DFT results

| crystal | case | functional | remark | O 1s XPS binding energy shift (initial-state approximation) referenced to the mean of all O sites in the defect-free film [eV] | ΔEB(O 1s, initial state) with respect to the same site in the defect-free cell [eV] |
|---|---|---|---|---|---|
| glassy InGaZnO4 | O atom (bonded to 1 In and 2 Ga; 2.90 Å from the defect) at an O vacancy holding two H (charge +2; as one H on metal and a hydroxyl; the missing O was bonded to 2 In and 1 Ga; nearest metals Ga at 1.8 Å, In at 2.1 Å, In at 3.0 Å, Ga at 3.7 Å and Ga at 3.7 Å) | r2SCAN | not checked against measurements; a learned potential made the glass; without the cell's charged background, about 0.2 eV higher per unit of positive charge; with the core hole its sign may differ | 0.17 | 0.42 |
| a-InGaZnO (In:Ga:Zn = 2:1:1) | O atom (bonded to 3 In and 1 Zn; 2.98 Å from the defect) at interstitial H (charge -1; as H on metal; nearest metals In at 1.8 Å, Zn at 2.0 Å, In at 2.8 Å, In at 2.9 Å and Ga at 2.9 Å) | r2SCAN | not checked against measurements; a learned potential made the glass; usually not the lowest form at this charge; without the cell's charged background, about 0.2 eV higher per unit of positive charge; with the core hole its sign may differ | 0.43 | -0.08 |